[r²SCAN] RuSi in Pm-3m, Br migration by the interstitial mechanism, on the way Br takes a site of Si and pushes that atom out, at the highest saddle for diffusion in three dimensions, Br next to 3 Si and 6 Ru, host Si displaced off the lattice sites: net Bader charge of bromine = -0.50 e, QTAIM atomic basin volume of Br = 14.7 Å^3
[ωB97X-D3(BJ)] the transition state of the gas-phase ligand exchange SiCl2(CH2CH3)2 + Zn(C2H5)2 → SiCl(CH2CH3)3 + Zn(C2H5)Cl, singlet path: Zn-Cl distance (forming bond) = 2.63 Å, Mayer bond index for the forming Zn-Cl bond = 0.25
[rev-vdW-DF2] reaction Cu(acac)2(g) + [Al(N(CH3)2)3]2(g) → Cu(s) + 2 Al(N(CH3)2)2(acac)(g) + 2 CH3NCH2(g) + H2(g), acac: acetylacetonate (remark: this method missed its lab check, putting depositions too far uphill): electronic contribution to the reaction energy = -0.10 eV, reaction free energy at 200 °C with each gas at 1 bar = -2.88 eV, reaction free energy at 300 °C with each gas at 1 bar = -3.37 eV, reaction free energy at 400 °C with each gas at 1 bar = -3.86 eV
[HSE] α-GeSe in Pnma, interstitial Cr (remark: a lower state may be missing; less sure for a partly filled d or f shell; a charge may not be stable; this method missed its lab check): (+/0) thermodynamic transition level above the valence band edge = 1.13 eV, (+/0) thermodynamic transition level below the conduction band edge = 0.24 eV, (0/-) thermodynamic transition level above the valence band edge = 1.16 eV, (0/-) thermodynamic transition level below the conduction band edge = 0.21 eV
[r²SCAN molecular dynamics] β-Si3N4(10-10) with 4.5 NH2 and 4.5 NH per nm², recoil ejection of N from the surface, kick along the outward normal to the N atom, which has 3 N-Si bonds to the surface and lies 2.70 Å below the highest atom, 1.32 nm² cell at 0 K (remark: not checked against measurements): estimated kinetic energy remaining in the outward motion of N once free of the surface, given a recoil of 17.59 eV = 1.25 eV, estimated kinetic energy remaining in the outward motion of N once free of the surface, given a recoil of 19.88 eV = 3.97 eV
[r²SCAN] Os₂Al₃ in #139, suspended (001)-oriented film, 2.83 nm in thickness,, 20-atomic-layer slab, Al-terminated on both sides, unrelaxed spacing of 1.26 Å to the subsurface Os layer: relaxed interlayer spacing d_1,2 (layers numbered from the top) = 1.163 Å, relaxed interlayer spacing d_2,3 (layers numbered from the top) = 1.557 Å, relaxed interlayer spacing d_3,4 (layers numbered from the top) = 1.488 Å
[HSE06 (partly with r²SCAN force constants) + T-matrix] diamond cubic Si in Fd-3m, interstitial Fe, neutral, 2 unpaired electrons (remark: not checked against measurements; leaves out scattering by the defect's spin or reorientation; from a small supercell, whose images affect the defect strongly): f_res,min from the phonon scattering phase shifts, sharp or broad resonance = 5.5 THz
[GGA-PBEsol] zincblende BP in #216, hydrogen substitutional on phosphorus (H_P), spin-1/2 defect with net charge -1, H in an off-center position (remark: from a small supercell, whose images affect the defect strongly): d(H–B) for the nearest B atom among the neighbours of H and of its original site = 1.19 Å, H–B stretching force constant for the nearest B among the neighbors of H and of its initial site = 21.4 eV/Å², d(H–B) for the 2nd closest B neighboring H or its starting site = 2.48 Å, H–B bond-stretching force constant k (2nd closest B among the neighbours of H and of its original site) = 0.4 eV/Å², H–B distance (3rd to 4th nearest B among the neighbors of H and of its initial site) = 2.53 Å, k_stretch(H–B) for the 3rd–4th closest B to H among those adjacent to it or to its initial site = 0.3 eV/Å²
[r²SCAN] Ge, bismuth–hydrogen complex (Bi_Ge–Hᵢ), exp. lattice, q = 0, C3v (remark: the cell may be too small): H-Ge bond distance at the defect in the 64-site cell with one k-point = 1.577 Å, total spin magnetic moment = 0 μB
[r²SCAN ΔSCF] melt-quenched amorphous InGaZnO₄ (quench rate 270 K/ps), Ga atom (neighbours O at 1.87, 1.87 and 1.91 Å; H at 1.51 Å; nearest metal In at 2.96 Å; 1.51 Å from the defect) at an O vacancy with one H 4.0 Å away (charge -1; as H on metal; the missing O was bonded to 2 In and 1 Ga; the metals nearest to the vacant site are Zn at 1.7 Å, In at 2.0 Å, In at 2.5 Å, Zn at 3.0 Å and Ga at 3.5 Å) (remark: not checked against measurements; a learned potential made the glass; it may ionize in a larger cell; metals trap two of the electrons, and in HSE06 such forms are almost never as stable as charge +1; without the cell's charged background, about 0.2 eV higher per unit of positive charge): ΔEB(Ga 2p) with respect to the pristine-film Ga average = -0.16 eV
[rev-vdW-DF2] uncoated W₂N(001) in the tetragonal β-Mo₂N structure type, ordered monolayer of the amine C4H11N (R-NH2 → RNH2*, R = butyl), 2-molecule cell, 3.64 molecules/nm² (remark: this kind of calculation missed its lab check): monolayer thickness (top atom of the uncoated surface to top atom of the molecules, excluding H) = 5.5 Å
[HSE06 (partly with r²SCAN force constants) + T-matrix] 3C-SiC in F-43m, Cr on C's site, charge +2, 2 unpaired electrons, Cr relaxed off the site, like an interstitial beside a vacancy (remark: not checked against measurements; the defect's scattering is probably a little low; a charged defect's resonance can depend on the cell's size; leaves out scattering by the defect's spin or reorientation; from a small supercell, whose images affect the defect strongly; the force constants are rough): f_res,min from the phonon scattering phase shifts, sharp or broad resonance = 3.4 THz
[r²SCAN+rVV10] AlMe2(OiPr) adsorbed on bare θ-TaN(0001), ending in Ta, coverage 1.12 per nm², reacted: split into AlC5H12O (on Ta) and H (on Ta), 1 C-H bond opened (remark: this method missed its lab check; counts from the monomer, though the vapour can be largely dimers; the surface is metastable, as it has a lower form; other products may be lower): reactive adsorption energy E_ads vs. gas-phase adsorbate (more negative = stronger binding) = -5.44 eV
[rev-vdW-DF2] CH₂C(C)NH₂ on the mixed cobalt/silicon-terminated CoSi₂ (110) surface (remark: this method missed its lab check): formation energy referenced to gas-phase CH₄, NH₃ and H₂ = 3.42 eV
[r²SCAN] Ca/Nb co-doped zinc-blende GaN (8.33% Ca and 4.17% Nb, as fractions of cation sites), unstressed, disorder represented by a single Ga₄₂Ca₄Nb₂N₄₈ quasirandom cell (remark: not checked against measurements): total energy difference with respect to the wurtzite phase = 67.5 meV per formula unit
[r²SCAN+rVV10//rev-vdW-DF2] surface reaction MoP(PF₃)(ads) → Mo(PF₃)(ads) + P(ads) on the Mo/N-terminated (001) plane of β-Mo₂N (remark: the same calculation in rev-vdW-DF2 missed its lab check; the saddle has no imaginary mode on a rigid slab; the barrier may be too low, as DFT didn't follow the whole path): forward activation barrier from the adsorbed reactant = 1.01 eV
[rev-vdW-DF2] bond scission in Al(CH₃)₂Cl* to give Al(CH₃)Cl* and CH₃* on Al-terminated Al₃Ta(110) with a pre-existing Br adlayer of 7.2 atoms per nm², surface cell area 1.4 nm² (remark: this method missed its lab check on clean surfaces' barriers; the barrier may be far too high, as the path may not begin at the reactant's lowest pose; the surface itself rearranges; counts from the reactant's rearranged layer; the top may be too high, as its layer is in a higher form than the reactant's; may include a further rebuilding of the surface): ETS relative to the gas-phase reactant = 0.78 eV
[HSE] monoclinic ZrO₂ in #14, beryllium substitutional on zirconium (Be_Zr), charge -1, spin 1/2, about C1 symmetry, nucleus: Zr with 7 O at 2.04 to 2.27 Å, 2.27 Å from the atom with the most spin (remark: this charge is never the stable one; the isotropic part is numerically unsure by about 3 MHz; the isotropic part lacks core polarization): ⁹¹Zr isotropic hyperfine coupling constant = 6.28 MHz
[binary-encounter-Bethe (BEB) theory on G0W0 levels//ωB97X-D3(BJ)] gaseous AsMe2, name: dimethylarsenic (remark: not checked against measurements): ionization rate constant Kiz for Maxwellian electrons at Te = 2 eV = 5.6e-16 m³/s, ionization rate constant Kiz for Maxwellian electrons at Te = 3 eV = 3.6e-15 m³/s, ionization rate constant Kiz for Maxwellian electrons at Te = 5 eV = 1.9e-14 m³/s, ionization rate constant Kiz for Maxwellian electrons at Te = 10 eV = 8.8e-14 m³/s
[ωB97M-V/SMD//B3LYP-D4] fifth transition state in the aqueous cleavage of the Ge-O bond of Ge(OH)3-OGe(OH)3 (a cluster model of GeO2) by oxalic acid, 3 further explicit waters, etchant at 1 mol/L, associative path; at this point: 2 H transfers: Ge–O(leaving group) Wiberg bond index = 0.34, partial charge on the central Ge from IAO population analysis = 1.70 e, IAO atomic charge on the departing O atom = -0.79 e
[PBEsol on rescaled r²SCAN geometries] PdSi in #62, suspended 0.61 nm diameter [001]-oriented nanowire, Pd₆Si₆ per period, 12 atoms in total: density of states at the Fermi level = 0.625 states/(eV atom)
[r²SCAN with a full core hole] a-InGaZnO (In:Ga:Zn = 2:1:3), O atom (neighbours Ga at 1.88 Å (which has 4 O), Zn at 2.07 Å (4 O), Zn at 2.10 Å (4 O), In at 2.17 Å (6 O)), pristine, quenched model 2, 1 eV broadening, energies calibrated against the measured ZnO peak (remark: not checked against measurements; a learned potential made the glass): oxygen K-edge photoabsorption cross section at peak 1 of 4 = 1.16 Mb, O K-edge absorption cross section at the 2nd of 4 peaks = 1.14 Mb, σ_peak (O K-edge XAS, peak 3 of 4) = 0.85 Mb, oxygen K-edge X-ray absorption cross section at peak 4 of 4 = 0.36 Mb
[rev-vdW-DF2//r²SCAN+rVV10] otherwise H-covered diamond(110), reaction H(g) + F* → HF(g) (abstraction by a radical) at a surface C atom, a neighbouring C bears H, 1.07 nm² cell (remark: r2SCAN+rVV10 missed its lab check on barriers): barrier height referenced to the adsorbed state = 0.50 eV, ETS relative to separated reactants = 0.42 eV, ΔE‡_rev (adsorbed products) = 1.70 eV, overall barrier height, largest energy difference between any state and a later, higher one, counting desorption = 0.50 eV
[HSE06 ΔSCF on r²SCAN geometries] β-Ga₂O₃, hafnium–nitrogen complex (Hf_Ga–N_O), charge 0, on the O site with 4 Ga at 1.87 to 2.07 Å and the Ga site with 6 O at 1.94 to 2.07 Å, atom: Hf with 5 O at 2.01 to 2.19 Å and 1 N at 2.10 Å, part of the defect (remark: such values missed their lab check, which had only other elements; the frozen core may make Hf's shifts 10 to 20% too large): Hf 4f core-level binding energy shift relative to substitutional Hf on the Ga site in charge state +1 = -0.86 eV
[r²SCAN+rVV10//rev-vdW-DF2] reaction RhCl3* → RhCl2* + Cl* on Si-terminated MnP-type RhSi(011) (axes b < a < c) precovered with 7.6 Cl per nm², surface cell area 1.58 nm² (remark: the same calculation in rev-vdW-DF2 missed its lab check on clean surfaces' barriers; the layer rearranges into a higher form than its reference, and a lower one may exist; an adsorbed state may be short-lived): forward activation barrier from the adsorbed reactant = 0.19 eV
[r²SCAN+rVV10//rev-vdW-DF2] Al(acac)Cl2 adsorbed on Al/Cu-terminated η2-CuAl(001) (axes b < c < a), acac: acetylacetonate (remark: the same calculation in rev-vdW-DF2 missed its lab check on binding energies): harmonic Gibbs free energy of adsorption at 10 Pa and 200 °C = -0.97 eV, harmonic Gibbs free energy of adsorption at 10 Pa and 300 °C = -0.65 eV, harmonic Gibbs free energy of adsorption at 10 Pa and 400 °C = -0.34 eV
[harmonic transition-state theory on r²SCAN+rVV10//rev-vdW-DF2] the reaction Ir(EtCp)(cod)* → Ir(cyclo[C(CH2CH2)CHCHCHCH])(cod)* + H* on Ir(100), cod: 1,5-cyclooctadiene (remark: the same calculation in rev-vdW-DF2 missed its lab check on barriers): log10(kf/s⁻¹) at 200 °C = 9.9, log10(kf/s⁻¹) at 300 °C = 10.4, log10(kf/s⁻¹) at 400 °C = 10.7, log10 γ at 300 °C, γ = reaction probability per gas-surface collision = 0.0
[rev-vdW-DF2//r²SCAN+rVV10] otherwise clean GaAs(110), reaction C2H5* + H* → C2H6(g) (recombinative desorption) at two bonded surface atoms (Ga-C2H5 and As-H), 1.35 nm² cell (remark: r2SCAN+rVV10 missed its lab check on barriers; a higher saddle may lie on the way): activation barrier = 1.39 eV, ΔE‡_rev (adsorbed products) = 1.86 eV
[PBEsol ΔSCF on r²SCAN geometries] HfZrO₄ in #7, scandium–tantalum complex (Sc_Hf–Ta_Hf), polar orthorhombic phase, Hf and Zr in alternate (001) planes, charge 0, atom: O with 1 Ta at 2.00 Å, 2 Zr at 2.12 to 2.25 Å and 1 Sc at 2.42 Å, 2.0 Å from the defect (remark: such values missed their lab check): O 1s XPS chemical shift vs. the equivalent site in the defect-free crystal = 0.11 eV, O 1s core-level shift with respect to the site-averaged pristine bulk value = 0.34 eV
[r²SCAN] TiAl in P4/mmm, L10 structure, in tension along [110], other stresses relaxed (remark: past the first instability in r2SCAN): bond length d of the most stretched Ti–Ti pair at a tensile strain of 7.5% = 3.022 Å, bond length d of the most stretched Ti–Ti pair at a tensile strain of 10% = 3.092 Å, bond length d of the most stretched Ti–Ti pair at a tensile strain of 12.5% = 3.162 Å, bond length d of the most stretched Ti–Ti pair at a tensile strain of 13.9% = 3.203 Å, bond length d of the most stretched Ti–Ti pair at a tensile strain of 15% = 3.233 Å, bond length d of the most stretched Ti–Ti pair at a tensile strain of 15.6% = 3.250 Å
[ωB97X-D3(BJ)] gaseous Mo(CO)5(SMe2)⁻, doublet, in loosely held pieces, anion of: pentacarbonyl(dimethyl sulfide)molybdenum: shortest d(Mo–C) = 1.938 Å, Mo-S internuclear distance = 5.183 Å
[r²SCAN+rVV10] SiMe3(NHSiMe3) adsorbed on GaN(0001), with OH on three in four of the top Ga atoms and H2O on the rest, coverage 0.95 per nm², intact (remark: the slab has an unscreened polarization field; the surface is metastable, as it has a lower form): deformation energy of the surface = 0.03 eV, E_def(adsorbate) = 0.05 eV, interaction energy between the deformed adsorbate and the deformed surface = -0.69 eV, non-local van der Waals contribution to the adsorption energy = -0.47 eV